| Crystal | Space group | Functional | Result |
|---|---|---|---|
| La2Ir2Zn | Immm | DFT-HSE06 | calculated E_gap 0.0 eV |
| EuCuGe₃ | #107 | HSE12s | atomic volume 20 Å³/atom |